Si-N bond breaking by acid hydrolysis (H3O⁺ in water, Si3N4 cluster model Si(NH2)2F-NH2), plus 3 explicit H2O, etchant conc. 1 M, proceeding associatively on a path other than the lowest found by LC-ωPBE-D3(BJ)/SMD//B3LYP-D4 (remark: this method missed its lab check; ωB97M-V's Si-N barriers are far below those from measured etch rates) -> Gibbs energy barrier at 25 °C (largest rise from the reactants or any minimum reached first) 57.5 kJ/mol
aqueous cleavage of the Si-N bond of SiCl(OH)2-NHSiH3 (a cluster model of nitride with leftover Cl) by F⁻, 3 additional explicit water molecules, 1 M etchant, associative mechanism by ωB97M-V/SMD//B3LYP-D4 (remark: this method missed its lab check; a lower path may exist; ωB97M-V's Si-N barriers are far below those from measured etch rates) -> Gibbs energy barrier at 25 °C (largest rise from the reactants or any minimum reached first) 88.1 kJ/mol, log10 of the Eyring rate per bond in s⁻¹ (25 °C, 1 mol/L of etchant) -2.6, log10 of the second-order Eyring rate constant per bond in L mol⁻¹ s⁻¹ (25 °C, dilute limit) -0.1
the aqueous cleavage of the In-O bond of [In(OH)3-OSi(OH)3]⁻ (a cluster model of a silicate of In) by HCl, 3 further explicit waters, etchant at 1 mol/L, its parts already together, an alternative to the lowest path found, a path on which the metal first binds the new group by r²SCAN-D4/SMD//B3LYP-D4 (remark: this method missed its lab check; the metal has fewer neighbors than in many solids, so may react far more easily than its film; the metal may hold too few waters; ωB97M-V's barriers on metals are below measured ones; forms with a further bridge, which can be much lower, were left out) -> Gibbs energy barrier at 25 °C (largest rise from the reactants or any minimum reached first) 28.7 kJ/mol
splitting of the silicon model compound SiH(SiH3)2-SiH3 at the Si-Si bond by the NH2O⁻ anion in water, 3 additional explicit water molecules, 1 M etchant, associative mechanism by PBE0-D3(BJ)/SMD//B3LYP-D4 (remark: this method missed its lab check) -> Gibbs energy barrier at 25 °C (largest rise from the reactants or any minimum reached first) 82.2 kJ/mol, log10 of the Eyring rate per bond in s⁻¹ (25 °C, 1 mol/L of etchant) -1.6
aqueous cleavage of the Ge-N bond of Ge(OH)3-NHGeH3 (a cluster model of germanium oxynitride) by H3PO4, 3 additional explicit water molecules, 1 M etchant, associative mechanism by ωB97M-V/C-PCM//B3LYP-D4 (remark: this method missed its lab check) -> Gibbs energy barrier at 25 °C (largest rise from the reactants or any minimum reached first) 41.9 kJ/mol, log10 of the Eyring rate per bond in s⁻¹ (25 °C, 1 mol/L of etchant) 5.4
Ti–N bond-breaking step in wet etching of surface-oxidized titanium nitride by aqueous HF with H3O⁺ (Ti(OH)3-NHTi(OH)3 cluster), 3 additional explicit water molecules, 1 M preassociated etchant, incoming ligand binds to the metal first by ωB97M-V/SMD//B3LYP-D4 (remark: this method missed its lab check; the metal has fewer neighbors than in many solids, so may react far more easily than its film; the metal may hold too few waters; ωB97M-V's barriers on metals are below measured ones; forms with a further bridge, which can be much lower, were left out) -> Gibbs energy barrier at 25 °C (largest rise from the reactants or any minimum reached first) 20.9 kJ/mol, log10 of the Eyring rate per bond in s⁻¹ (25 °C, 1 mol/L of preassociated etchant) 9.1
aqueous cleavage of the Ga-N bond of [Ga(OH)3-NH2]⁻ (a cluster model of GaN in an alkali) by water, hydrolysis pathway, in pure water, 3 extra water molecules treated explicitly by PBE0-D3(BJ)/SMD//B3LYP-D4 (remark: this method missed its lab check; the metal has fewer neighbors than in many solids, so may react far more easily than its film; the metal may hold too few waters; ωB97M-V's barriers on metals are below measured ones) -> Gibbs energy barrier at 25 °C (largest rise from the reactants or any minimum reached first) 4.1 kJ/mol, log10 of the Eyring rate per bond in s⁻¹ (25 °C, in pure water) 12.1
rupture of the Ge–H bond in Ge(OH)3-H on reaction with F⁻ in aqueous medium, 3 additional explicit water molecules, 1 M etchant, associative mechanism by PBE0-D3(BJ)/SMD//B3LYP-D4 (remark: this method missed its lab check; ωB97M-V's barriers for Ge and SiGe are far above those from measured etch rates) -> Gibbs energy barrier at 25 °C (largest rise from the reactants or any minimum reached first) 136.0 kJ/mol, log10 of the Eyring rate per bond in s⁻¹ (25 °C, 1 mol/L of etchant) -11.0
aqueous cleavage of the Si-Si bond of SiH3-SiH3 (a cluster model of silicon) by HO2⁻ (keeping its O-O bond), 3 additional explicit water molecules, 1 M etchant, associative mechanism by ωB97M-V/SMD//B3LYP-D4 (remark: this method missed its lab check) -> Gibbs energy barrier at 25 °C (largest rise from the reactants or any minimum reached first) 59.1 kJ/mol, log10 of the Eyring rate per bond in s⁻¹ (25 °C, 1 mol/L of etchant) 2.4, log10 of the second-order Eyring rate constant per bond in L mol⁻¹ s⁻¹ (25 °C, dilute limit) 2.4
aqueous cleavage of the Si-O bond of Si(OH)2(O⁻)-OSiH3 (a cluster model of SiO2 in an alkali) by water, microsolvated by 3 additional waters, in pure water, associative channel by PBE0-D3(BJ)/SMD//B3LYP-D4 (remark: this method missed its lab check) -> Gibbs energy barrier at 25 °C (largest rise from the reactants or any minimum reached first) 59.9 kJ/mol, log10 of the Eyring rate per bond in s⁻¹ (25 °C, in pure water) 2.3
aqueous cleavage of the Al-N bond of [Al(OH)3-NH2]⁻ (a cluster model of AlN in an alkali) by H2O2 (keeping its O-O bond), 3 additional explicit water molecules, 1 M etchant, pathway in which the metal first binds the incoming group by LC-ωPBE-D3(BJ)/SMD//B3LYP-D4 (remark: this method missed its lab check; the metal has fewer neighbors than in many solids, so may react far more easily than its film; the metal may hold too few waters; ωB97M-V's barriers on metals are below measured ones) -> Gibbs energy barrier at 25 °C (largest rise from the reactants or any minimum reached first) 42.8 kJ/mol, log10 of the Eyring rate per bond in s⁻¹ (25 °C, 1 mol/L of etchant) 5.3
cleavage of the Ge–Si bond by aqueous OH⁻ in the Ge(SiH3)2(OH)-SiH3 cluster model of SiGe, 3 additional explicit water molecules, 1 M etchant, direct pathway without adduct formation by r²SCAN-D4/SMD//B3LYP-D4 (remark: this method missed its lab check; ωB97M-V's barriers for Ge and SiGe are far above those from measured etch rates) -> Gibbs energy barrier at 25 °C (largest rise from the reactants or any minimum reached first) 90.1 kJ/mol, log10 of the Eyring rate per bond in s⁻¹ (25 °C, 1 mol/L of etchant) -3.0
aqueous cleavage of the B-N bond of B(OH)2-NHB(NH2)2 (a cluster model of boron nitride) by H3PO4, 3 additional explicit water molecules, 1 M etchant, associative mechanism by LC-ωPBE-D3(BJ)/SMD//B3LYP-D4 (remark: this method missed its lab check) -> Gibbs energy barrier at 25 °C (largest rise from the reactants or any minimum reached first) 39.9 kJ/mol, log10 of the Eyring rate per bond in s⁻¹ (25 °C, 1 mol/L of etchant) 5.8
Si-C bond-breaking step in wet etching of low-k SiCOH (modeled by the Si(OH)F2-CH3 cluster) by HF in water, 3 additional explicit water molecules, 1 M etchant, associative mechanism by PBE0-D3(BJ)/SMD//B3LYP-D4 (remark: this method missed its lab check) -> Gibbs energy barrier at 25 °C (largest rise from the reactants or any minimum reached first) 145.3 kJ/mol, log10 of the Eyring rate per bond in s⁻¹ (25 °C, 1 mol/L of etchant) -12.7
the aqueous cleavage of the Si-O bond of Si(CH3)(OH)2-OSiH3 (a cluster model of a low-k organosilicate) by two HF, 3 further explicit waters, etchant at 1 mol/L, its parts already together, an alternative to the lowest path found, associative path by ωB97M-V/C-PCM//B3LYP-D4 (remark: this method missed its lab check) -> Gibbs energy barrier at 25 °C (largest rise from the reactants or any minimum reached first) 78.7 kJ/mol
the aqueous cleavage of the Si-N bond of Si(NH2)2(OH)-NHSiH3 (a cluster model of silicon nitride) by two HF, 3 further explicit waters, etchant at 1 mol/L, its parts already together, an alternative to the lowest path found, associative path by ωB97M-V/C-PCM//B3LYP-D4 (remark: this method missed its lab check; ωB97M-V's Si-N barriers are far below those from measured etch rates) -> Gibbs energy barrier at 25 °C (largest rise from the reactants or any minimum reached first) 56.6 kJ/mol
the aqueous cleavage of the Si-N bond of SiF3-NHSiH3 (a cluster model of silicon nitride) by HF2⁻, 3 further explicit waters, etchant at 1 mol/L, associative path by PBE0-D3(BJ)/SMD//B3LYP-D4 (remark: this method missed its lab check; ωB97M-V's Si-N barriers are far below those from measured etch rates) -> Gibbs energy barrier at 25 °C (largest rise from the reactants or any minimum reached first, even off the path) 26.5 kJ/mol, log10 of the Eyring rate per bond in s⁻¹ (25 °C, 1 mol/L of etchant) 8.2
Si-Si bond cleavage in Si(OH)3-SiH3 (a cluster model of silicon) by HF in aqueous solution, 1 further explicit water, etchant at 1 mol/L, associative path by DLPNO-CCSD(T)/CBS//B3LYP-D4 plus ωB97M-V/SMD solvation (remark: this method missed its lab check) -> Gibbs energy barrier at 25 °C (largest rise from the reactants or any minimum reached first) 106.2 kJ/mol, log10 of the Eyring rate per bond in s⁻¹ (25 °C, 1 mol/L of etchant) -5.8
aqueous cleavage of the Zn-O bond of Zn(OH)(H2O)2-OGa(OH)2(H2O) (a cluster model of an oxide of In, Ga, Zn or Sn, such as IGZO or ITO) by water, hydrolysis pathway, in pure water, 3 extra water molecules treated explicitly by LC-ωPBE-D3(BJ)/SMD//B3LYP-D4 (remark: this method missed its lab check; the metal has fewer neighbors than in many solids, so may react far more easily than its film; the metal may hold too few waters; ωB97M-V's barriers on metals are below measured ones; forms with a further bridge, which can be much lower, were left out) -> Gibbs energy barrier at 25 °C (largest rise from the reactants or any minimum reached first) 36.0 kJ/mol, log10 of the Eyring rate per bond in s⁻¹ (25 °C, in pure water) 6.5
aqueous reaction of HF2⁻ with [Ga(OH)3-OSi(OH)3]⁻ (a cluster representing a silicate of Ga) that breaks the Ga–O bond, 3 additional explicit water molecules, 1 M etchant, pathway in which the metal first binds the incoming group by ωB97M-V/C-PCM//B3LYP-D4 (remark: this method missed its lab check; continuum solvation is poor at so high a charge; the metal has fewer neighbors than in many solids, so may react far more easily than its film; the metal may hold too few waters; ωB97M-V's barriers on metals are below measured ones; forms with a further bridge, which can be much lower, were left out) -> Gibbs energy barrier at 25 °C (largest rise from the reactants or any minimum reached first) 42.8 kJ/mol, log10 of the Eyring rate per bond in s⁻¹ (25 °C, 1 mol/L of etchant) 5.3
aqueous cleavage of the Si-N bond of SiF3-N(SiH3)2 (a cluster model of silicon nitride) by HO2⁻ (keeping its O-O bond), 3 additional explicit water molecules, 1 M etchant, associative mechanism by ωB97M-V/C-PCM//B3LYP-D4 (remark: this method missed its lab check; ωB97M-V's Si-N barriers are far below those from measured etch rates) -> Gibbs energy barrier at 25 °C (largest rise from the reactants or any minimum reached first, even off the path) 78.9 kJ/mol, log10 of the Eyring rate per bond in s⁻¹ (25 °C, 1 mol/L of etchant) -1.0
splitting of the silicon model compound Si(OH)3-SiH3 at the Si-Si bond by the HF2⁻ anion in water, 4 additional explicit water molecules, 1 M etchant, associative mechanism by ωB97M-V/C-PCM//B3LYP-D4 (remark: this method missed its lab check) -> Gibbs energy barrier at 25 °C (largest rise from the reactants or any minimum reached first) 45.2 kJ/mol, log10 of the Eyring rate per bond in s⁻¹ (25 °C, 1 mol/L of etchant) 4.9
Si–N bond cleavage in SiH3–NHSiH3 (cluster model of H-rich nitride or polysilazane) by HF in aqueous solution, 3 additional explicit water molecules, 1 M etchant, associative mechanism by DLPNO-CCSD(T)/CBS//B3LYP-D4 plus ωB97M-V/SMD solvation (remark: this method missed its lab check; ωB97M-V's Si-N barriers are far below those from measured etch rates) -> Gibbs energy barrier at 25 °C (largest rise from the reactants or any minimum reached first) 64.0 kJ/mol, log10 of the Eyring rate per bond in s⁻¹ (25 °C, 1 mol/L of etchant) 1.6
the aqueous cleavage of the Si-Ge bond of SiH2(GeH3)-GeH3 (a cluster model of SiGe) by HF, 3 further explicit waters, etchant at 1 mol/L, associative path by r²SCAN-D4/SMD//B3LYP-D4 (remark: this method missed its lab check; ωB97M-V's barriers for Ge and SiGe are far above those from measured etch rates) -> Gibbs energy barrier at 25 °C (largest rise from the reactants or any minimum reached first) 90.7 kJ/mol, log10 of the Eyring rate per bond in s⁻¹ (25 °C, 1 mol/L of etchant) -3.1